Computed values

HSE06 predicts that SrPb3Zr2S4Te4 (Amm2) has a calculated band gap of 0.80 eV.
HSE06 predicts that GeSeS (P2/m) (on the lattice of PbSeS) has a calculated band gap of 0.92 eV.
LDA gives Fe5SnAl4 (P4/mmm) (on the lattice of Fe5GaAl4) a calculated band gap of 0.00 eV.
r²SCAN+D4 gives CdHg2S2Se (R3m) (remark: doubtful: the gap is so narrow that the bands may be crossed or inverted) a calculated band gap of 0.07 eV.